First-principles data

HSE06 on r2SCAN geometries gives α-Ga2O3 (R-3c) with Zr on 6.25% of the Ga sites (2.6×10²¹ cm⁻³) (periodic array of neutral dopants, at the undoped r2SCAN lattice, no spin-orbit coupling) (remark: this method missed its lab check) an optical effective mass for the same electron doping modeled by a rigid Fermi-level shift in the undoped host of 0.513 m₀ and a rigid-band unscreened plasma energy of the pristine host at equal electron density of 2.64 eV.
ωB97M-V//ωB97X-D3(BJ) gives the gas-phase dissociative electron attachment e⁻ + AlMe2(iPr-amd) → AlMe(iPr-amd) + CH3⁻ (iPr-amd: N,N'-diisopropylacetamidinato) (remark: not checked against measurements) a thermodynamic threshold (T = 0 K) of 3.76 eV.